Computed values

Crystal, Symmetry, Theory, Calculated band gap [eV]
Rb12As4Se11, No. 1, HSE06+D3, 1.63